DFT results

the gas-phase ion-pair formation e⁻ + SiCl3(StBu) → SiCl2(StBu)⁺ + Cl⁻ + e⁻ | ωB97M-V//ωB97X-D3(BJ) (remark: not checked against measurements) | E_th (thermochemical, 0 K): 7.85 eV
the gas-phase reaction SbH2Et → SbH2 + Et | r2SCAN-D4//PBE0-D3(BJ) | bond-breaking enthalpy at 298 K: 201.9 kJ mol⁻¹
gaseous RhMe(CO)3, name: tricarbonyl(methyl)rhodium | CCSD(T)//ωB97X-D3(BJ) (remark: not checked against measurements) | VIE: 8.49 eV | adiabatic ionization energy: 8.29 eV | vertical EA: 0.69 eV | adiabatic EA: 0.93 eV | vertical detachment energy (VDE) of the anion: 1.04 eV
a regular Si-O bond near the interface of nitrided SiO2 on 4H-SiC(11-20), 0.7 Å into the amorphous SiO2 from interface 1, total charge 0, reaction: Si-O + HF → Si-F + H-O | r2SCAN + transition-state theory with a kT/h prefactor (remark: one path at one site in one model; an end point may not be fully relaxed; not checked against measurements) | log10(k_f/s⁻¹) with zero-point energy correction at 125 °C: -0.3 | log10(k_f/s⁻¹) with zero-point energy correction at 400 °C: 5.3
elementary step HCN* → CN* + H* on NiAl(110) (Al/Ni termination, Al(CH₃) precoverage 7.5 nm⁻²), slab cell with a surface area of 0.94 nm² | harmonic transition-state theory on RPBE//rev-vdW-DF2 (remark: an adsorbed state may be short-lived; the barrier may be too high, as the path starts above the reactants' lowest state; the saddle has no imaginary mode on a rigid slab; the layer rearranges into a higher form than its reference, and a lower one may exist; may be too fast, as any rise to the separated fragments isn't counted; the reactant is unbound in this method, so this means little) | log10 of the forward rate coefficient in s⁻¹ at 200 °C: -3.8 | log10 of the forward rate coefficient in s⁻¹ at 300 °C: -0.7 | log10 of the forward rate coefficient in s⁻¹ at 400 °C: 1.5
gaseous Ru(allyl)I(CO)2, name: (allyl)dicarbonyliodoruthenium | binary-encounter-Bethe (BEB) theory on Hartree-Fock orbitals with an ωB97M-V threshold (remark: not checked against measurements; Hartree-Fock's electronic state may differ from DFT's) | total EI cross section (50 eV): 20.7 Å² | total EI cross section (70 eV): 21.8 Å² | total EI cross section (100 eV): 21.3 Å² | total EI cross section (200 eV): 17.1 Å² | total EI cross section (500 eV): 10.1 Å² | total EI cross section (1000 eV): 6.18 Å²
bare ruthenium (0001) substrate, band of the antisymmetric Mo-O stretch of O bonded to Mo and Ru (one mode per cell) at the reacting site after the step MoO2Cl2 → MoO2Cl* + Cl*, 1.0 nm² per periodic cell | rev-vdW-DF2 (remark: not checked against measurements; the product may have lower forms) | infrared intensity I_⊥ (per cell, field perpendicular to the surface plane): 0.0 km/mol
gas-phase dissociative ionization e⁻ + Se(NHMe)2 → Se(NHMe) + NHMe⁺ (rearranged) + 2 e⁻ | r2SCAN-D4//ωB97X-D3(BJ) (remark: not checked against measurements) | E_th (thermochemical, 0 K): 8.07 eV